| formula | space group | case | method | energy of substitution [eV] |
|---|---|---|---|---|
| rutile-type ZrO2 | P42/mnm | La substituting for Zr, 1 in 8 | r2SCAN meta-GGA | 3.68 |